Q: What does HSE06 hybrid DFT give for monoclinic P21/c ZrO$_{2}$ with 6.25% cation-site La doping and 1.56% of O sites vacant for charge compensation (cell and ions relaxed to zero stress, single Zr$_{30}$La$_{2}$O$_{63}$ SQS cell) (remark: not checked against measurements)?
A: The ε$_{∞}$ (mean) is 4.48.

Task: estimate the DD-PBE0 result for a substitutional fluorine impurity (F_O) in amorphous Ga$_{2}$O$_{3}$ (in place of an O atom that had three Ga neighbors at 1.81, 1.89 and 1.90 Å, Fermi level at the bottom of the conduction band, with 1/2 F$_{2}$ and 1/2 O$_{2}$ as references) (remark: a learned potential made the glass; not checked against measurements; one site in one model).
Answer: formation energy in charge state +1 0.94 eV

Task: estimate the r2SCAN ΔSCF on r2SCAN+rVV10 geometries result for a surface Rh atom (bonded to 9 Rh, and to O of the adsorbate; 0.1 Å above the adsorbate-free surface's top heavy atom; one of 2 alike) beside intact adsorbed hexafluoroacetylacetone (enol) on bare Rh(111) (coverage 1.01 per nm²) (remark: its lab check passed, but had no case like this).
Answer: E$_{B}$(Rh 3d5/2) (E$_{F}$ = 0, calibrated to one experimental line) 306.84 eV, binding energy offset of the rhodium 3d5/2 photoemission peak from the substrate's own peak -0.38 eV, Rh 3d5/2 XPS shift due to initial-state effects, measured from the substrate's own peak -0.42 eV and final-state term of ΔE$_{B}$(Rh 3d5/2) relative to the substrate peak 0.04 eV

Q: What does B2GP-PLYP-D3(BJ)//ωB97X-D3(BJ) give for gas-phase OH⁺ formation via e⁻ + PO(OH)$_{2}$ → PO(OH) + OH⁺ + 2e⁻ (remark: not checked against measurements)?
A: The thermochemical threshold E$_{th}$(0 K) is 15.28 eV.

Q: What does RPBE ΔSCF on r2SCAN+rVV10 geometries give for a C atom (bonded to 3 H and C; one of 2 alike) of gaseous methoxo(methyl)bis(methylcyclopentadienyl)hafnium (Hf(MeCp)2Me(OMe)) (isolated gas-phase molecule) (remark: its lab check passed, but lacked some of these elements)?
A: The binding energy E$_{b}$ of the carbon 1s level with respect to the vacuum level on a scale anchored to one measured peak is 290.38 eV and the ΔE$_{B}$(C 1s) relative to C bound to 4 H in CH$_{4}$(g) is -0.46 eV.

Q: What does r2SCAN+rVV10 give for a freestanding HfO$_{2}$ membrane with (100) faces and 6 cation layers, derived from the monoclinic P21/c polymorph (with 2 adsorbed H$_{2}$O per face in a 27 Å² surface unit cell) (remark: not checked against measurements; sensitive to the arrangement of H; the k-mesh can miss a band edge)?
A: The IP (average of both sides) is 7.16 eV, the mean electron affinity of the two faces is 2.43 eV and the theoretical E$_{g}$ (counting any surface states) is 4.73 eV.

Task: estimate the optB88-vdW//rev-vdW-DF2 result for the reaction 13/3 TiSi2(s) + Ti(N(CH3)2)3Cp(g) → 26/3 SiC(s) + 7/3 TiC(s) + 3 TiN(s) + 23/2 H2(g) (remark: this method missed its lab check, putting depositions too far uphill).
Answer: reaction energy without zero-point or thermal corrections -10.76 eV, Δ$_{r}$G at 200 °C, p$_{i}$ = 1 bar for every gas -18.32 eV, Δ$_{r}$G at 300 °C, p$_{i}$ = 1 bar for every gas -19.36 eV and Δ$_{r}$G at 400 °C, p$_{i}$ = 1 bar for every gas -20.41 eV

Q: What does harmonic transition-state theory on r2SCAN+rVV10//rev-vdW-DF2 give for Ir(CH$_{3}$CH(CH$_{2}$)CH$_{3}$)F$_{5}$(ad) → IrF$_{5}$(ad) + CH$_{3}$CH(CH$_{2}$)CH$_{3}$(ad) on IrAl(110) (Al/Ir termination) (remark: the same calculation in rev-vdW-DF2 missed its lab check on barriers; a bond is so stretched that an adsorbate may be little more than its pieces; the barrier may be far too high, as the path may not begin at the reactant's lowest pose; only an estimate, as no saddle converged)?
A: The log10 k$_{fwd}$ (s⁻¹) at 200 °C is 5.2, the log10 k$_{fwd}$ (s⁻¹) at 300 °C is 6.4 and the log10 k$_{fwd}$ (s⁻¹) at 400 °C is 7.3.

Task: estimate the ωB97M-V//ωB97X-D3(BJ) result for the gas-phase dissociation BMe3(NMe3)⁺ → BMe2(NMe3) + CH3⁺ (remark: not checked against measurements).
Answer: dissociation energy (T = 0 K) 5.74 eV

Task: estimate the ωB97M-V//ωB97X-D3(BJ) result for the gas-phase dissociation GaMe2(OEt) → GaMe(OEt) + CH3 (remark: not checked against measurements).
Answer: ΔE$_{diss}$(0 K) 3.21 eV

Q: What does binary-encounter-Bethe (BEB) theory on Hartree-Fock orbitals with an ωB97M-V threshold give for gaseous Sn(tBu)(NMe2)3 (name: (tert-butyl)tris(dimethylamido)tin) (remark: not checked against measurements)?
A: The total electron-impact ionization cross section at 50 eV is 35.7 Å², the total electron-impact ionization cross section at 70 eV is 37.9 Å², the total electron-impact ionization cross section at 100 eV is 36.9 Å², the total electron-impact ionization cross section at 200 eV is 29.2 Å², the total electron-impact ionization cross section at 500 eV is 17.0 Å² and the total electron-impact ionization cross section at 1000 eV is 10.3 Å².

Task: estimate the r2SCAN-D4/SMD//B3LYP-D4 result for the aqueous cleavage of the Si-N bond of Si(NHSiH3)2F-NHSiH3 (a cluster model of silicon nitride) by HF with acetic acid (3 further explicit waters, etchant at 1 mol/L, its parts already together, associative path) (remark: this method missed its lab check).
Answer: G$_{rel}$ of the reactant complex (RC) at 25 °C, with the infinitely separated reactants set to zero 22.6 kJ mol⁻¹, ΔG of TS1 for Si-F bond formation at 25 °C with respect to the separate reactants 37.0 kJ mol⁻¹, free-energy difference at 25 °C (first intermediate, an adduct, minus separated reactants) 12.8 kJ mol⁻¹, Gibbs free energy of the second intermediate (adduct) relative to the separated reactants at 25 °C -14.3 kJ mol⁻¹, Gibbs free energy change for forming the third intermediate (adduct) from the isolated reactants at 25 °C -13.6 kJ mol⁻¹ and Gibbs free energy change from the isolated reactants to transition state 3 (silicon–nitrogen bond scission) at 25 °C 2.4 kJ mol⁻¹